Calculated properties

GGA-PBE run on TaSbO5 (I4mm) finished: crystal density = 4.795 g/cm3, mean nearest-neighbour (NN) spacing = 1.914 Å, lattice constant a = 5.335 Å, c-axis lattice parameter = 9.315 Å, Sb-site bond length averaged over the 5 nearest neighbours = 1.934 Å
PBE+D3(BJ) run on tetragonal AgSe3 (P4/mmm) finished: crystal density = 6.653 g/cm3, lattice constant a = 2.779 Å, c-axis lattice parameter = 11.14 Å, Ag-site bond length averaged over the 6 nearest neighbours = 2.704 Å